Simulation summary

Within r2SCAN+rVV10, a short-circuited Pt(111)/wurtzite Al₀.₆₇Sc₀.₃₃N(0001)/Pt(111) capacitor (8 cation planes thick, ordered alloy with zigzag chains of the rarer cation, fcc Pt strained to fit the film, abrupt single-domain model, polarized from bottom to top, with one added H atom in the layer of cation plane 4 from the bottom, one per 55 Å², neutral cell, planes counted from the interface that the polarization points away from) (remark: not checked against measurements) is found to have a layer-projected DOS at the Fermi energy, cation layer 7 of 0.0082 per eV per cation and a layer-projected DOS at the Fermi energy, cation layer 8 of 0.017 per eV per cation. Within r2SCAN with half a core hole, an O atom (neighbours Ga at 1.87 Å (which has 4 O), Ga at 1.92 Å (4 O), In at 2.15 Å (6 O)) in amorphous oxide with a metal composition of In:Ga:Zn = 2:1:1 (defect-free, quenched sample 7, 1 eV broadening, energy scale calibrated to ZnO's measured peak) (remark: not checked against measurements; a learned potential made the glass) is found to have an O K-edge σ_abs at peak 1 of 2 of 1.24 Mb and an oxygen K-edge photoabsorption cross section at peak 2 of 2 of 1.02 Mb. Within RPBE at r2SCAN's lattice, a defect pair of a hydrogen interstitial defect and germanium substituting for aluminum in wurtzite AlN (charge 0, Cs symmetry) is found to have a hydrogen–germanium bond distance in the defect center of 1.722 Å. Within GGA-PBEsol, Bi adatom at a close-packed Nb(110) step is found to have a step attachment energy at the ascending step edge, relative to the terrace (negative if bound to the step) of -0.864 eV. Within harmonic transition-state theory on RPBE//rev-vdW-DF2, the reaction MoH2Cp2* + H* → MoH2(Cp)* + CpH* on Mo/N-terminated β-Mo2N(001) (remark: an adsorbate's ring lies on the surface, and has nearly left its metal; the saddle is only one stage's, and another may be higher; DFT didn't follow the whole path) is found to have a log10 of the forward rate constant in s⁻¹ at 200 °C, per site at unit coverages of -2.4, a log10 of the forward rate constant in s⁻¹ at 300 °C, per site at unit coverages of 0.3 and a log10 of the forward rate constant in s⁻¹ at 400 °C, per site at unit coverages of 2.3. A defect pair of phosphorus substituting for silicon and fluorine substituting for oxygen in zircon-type HfSiO₄ (charge +1, spin 1/2, about Cs symmetry, nucleus: O with 1 P at 1.54 Å and 2 Hf at 2.20 to 2.41 Å, 1.54 Å from the atom with the most spin, mean of 2 alike) was studied in HSE (remark: this charge is never the stable one), where its ¹⁷O HFC principal value Aii (lowest in magnitude) equals -19.6 MHz, its ¹⁷O principal hyperfine coupling constant (middle by magnitude) equals -20.2 MHz, its ¹⁷O A-tensor eigenvalue of largest magnitude equals -68.1 MHz and its A_iso^core(¹⁷O) equals 12.6 MHz. Within ωB97M-V/SMD//B3LYP-D4, the aqueous PAA + HF oxidation of the Si–Ge bond of SiH₂(OH)–GeH₃, a SiGe cluster model (3 further explicit waters, etchant at 1 mol/L, its parts already together, multistep oxidation) (remark: this method missed its lab check; the change with temperature is unreliable; ωB97M-V's barriers for Ge and SiGe are far above those from measured etch rates) is found to have a ΔG‡ at 80 °C (maximum rise in G from the reactants or any prior minimum) of 91.5 kJ mol⁻¹ and a log10 k (Eyring, per bond, k in s⁻¹, 80 °C, 1 M preassociated etchant) of -0.7. Within HSE, Si on C's site near the interface of nitrided SiO2 on the polar faces of 4H-SiC (5.8 Å into the 4H-SiC from interface 2, the C face, (000-1), of 4H-SiC against nitrided SiO2, at a site bonded to 4 Si, Fermi level at the VBM of 4H-SiC, against Si and graphite) (remark: one site in one model; not checked against measurements) is found to have an E_f (q = +2) of 4.29 eV, an E_f (q = +1) of 4.05 eV and an E_f (q = 0) of 4.38 eV. the 180° polarization domain wall on the (100) plane of orthorhombic HfO₂ (space group No. 29, Pca2_1) (with the tetragonal pattern kept and the polar layers shifted by half a cell, strained across the polar axis by 0% along a and -3% along b) was studied in LDA on r2SCAN+rVV10 geometries (remark: not checked against measurements; the functionals may have ended in unlike forms of the wall), where its EDW equals 608.8 mJ/m². the dissociation of adsorbed H₂O into adsorbed OH and H on CH₂CHCH₂-precovered Mo(321) (2.7 CH₂CHCH₂ per nm²) (1.11 nm² cell) was studied in harmonic transition-state theory on RPBE//rev-vdW-DF2 (remark: the layer rearranges into a higher form than its reference, and a lower one may exist), where its log10 of the rate constant of the forward reaction in s⁻¹ at 200 °C equals 10.8, its log10 of the rate constant of the forward reaction in s⁻¹ at 300 °C equals 11.1 and its log10 of the rate constant of the forward reaction in s⁻¹ at 400 °C equals 11.3. Within harmonic transition-state theory on r2SCAN+rVV10//rev-vdW-DF2, the elementary step Cu(CH₃CH(CH₂)CH₃)* → Cu* + CH₃CH(CH₂)CH₃* on θ-CuAl₂(101) with Al/Cu termination (remark: the same calculation in rev-vdW-DF2 missed its lab check on barriers; the surface itself rearranges; only an estimate, as no saddle converged) is found to have a log10 of the reverse reaction rate per site in s⁻¹ at unit coverages and 300 °C of 8.9. Within HISS, tungsten substituting for titanium in rutile TiO₂ (P4₂/mnm) (net spin 1 μB at charge +1 and 2 μB at charge 0) (remark: depends on the cell's size; the host also self-traps holes; such values missed their lab check) is found to have an emission FWHM at 0 K for hole capture in charge state 0 of 0.62 eV.